SrTe (strontium telluride) (P63/mmc) (pressure: 6 GPa) was studied in PET-MAD-S 1.6 (machine-learned potential), where its min. optical phonon freq. at Γ (imag. as negative) equals 99.62 cm⁻¹. Within MACE-MPA-0+D3(BJ) (machine-learned potential), SrCd2O3 (Immm) is found to have a min. optical phonon freq. at Γ (imag. as negative) of -119.7 cm⁻¹. Zn2ScAl3O8 (R-3m) was studied in DFT (PBEsol), where its min. optical phonon freq. at Γ (imag. as negative) equals 167.0 cm⁻¹, its mean electronic dielectric constant ε∞ equals 3.809, its long-wavelength index of refraction (isotropic average) equals 1.952 and its refractive index difference ne − no equals 0.073. Within DFT (PBEsol), ordered Rb0.5Li2.5Bi (P3m1) is found to have a min. optical phonon freq. at Γ (imag. as negative) of 26.97 cm⁻¹.